DFT results

Within r²SCAN+rVV10, the reaction O-H* + GeMe4 → O-GeMe3* + CH4 (first ligand exchange) on hydroxylated α-cristobalite SiO2(101) (single silanols, 4.9 OH/nm²) (calculated in a cell of 1.63 square nanometers) is found to have a H-C distance at the transition state (a bond that the reaction forms) of 1.16 Å, a Ge-O distance at the transition state (a bond that the reaction forms) of 2.69 Å, a O-H distance at the transition state (a bond that the reaction breaks) of 1.67 Å and a Ge-C distance at the transition state (a bond that the reaction breaks) of 2.40 Å.